formula  symmetry  system  method  remark  result
FeCoNi  Pnma  (001)-oriented surface, 7.4 Å film  PBEsol+DMFT  -  largest persistent d-electron local moment in the paramagnet 2.718 μB; max. instantaneous d moment 2.867 μB
Ti2TaGe2  P4/mbm  -  DFT (r2SCAN)  -  N(E) within ~0.4 eV of EF 0.457 states/eV per atom
Sc4GeS3  -  (100) film, about 8 Å thick  DFT (r2SCAN)  -  workfunction 3.2 eV
CsYSnCl6  P312  (11-20) surface, 14.3 Å film  hybrid DFT (HSE06)  -  IP 6.9 eV
MoAl5  R-3c  Zn substituting for Mo, 25% Zn  DFT (r2SCAN)  -  N(E) within ~0.4 eV of EF 0.347 states/eV per atom
Y2PtAl  P4/mmm  (110)-oriented surface, 7.5 Å film  SG4  doubtful: it includes the strain energy of another functional's geometry  surface energy γ 1.3 J/m2
Hg2Zn2Se3Te  P-4m2  neutral native selenium interstitial, 32-atom cell, from the pure elements  r2SCAN+D3(BJ)-ATM  doubtful: it includes the strain energy of another functional's geometry  defect formation enthalpy ΔHf 1.1 eV
Ca2RuH6  Fm-3m  -  DFT (PBEsol)  -  volume 10 Å3/atom
CaAu4Al8Si  P4mm  Ag substituting for Au (site 4 of 4), 1 in 8  AM05  doubtful: it includes the strain energy of another functional's geometry  energy of substitution 1.1 eV
HfZrNb2Sn2  I4mm  (100)-oriented surface, 6.0 Å film  DFT (PBEsol)  -  N(E) within ~0.2 eV of EF 1.299 states/eV per atom
La3SO3  R-3  -  OFR2  -  calculated maximum gap around the Fermi energy 2.566 eV; calculated E_gap (HOMO-LUMO) 0.322 eV
Sr2TiGaO6  Fm-3m  neutral missing oxygen atom, 30-atom cell, from the pure elements  MACE-MPA-0 (machine-learned potential)  -  defect formation enthalpy ΔHf -0.3 eV
InGaZnO4  R3m  neutral S interstitial, 28-atom cell, from the pure elements  DFT (PBEsol)  -  defect formation enthalpy ΔHf 3.9 eV
SrCaZn2Sn2  P3m1  (11-20)-oriented surface, 9.3 Å film  TASK  -  EA 2.8 eV
K2NaCuF6  Fm-3m  -  DFT (r2SCAN)  -  largest atomic spin magnetic moment 1.163 μB
TiCo2Al5  I4/mmm  Ru substituting for Co, 1 in 8  hybrid DFT (HSE06)  -  energy of substitution -0.7 eV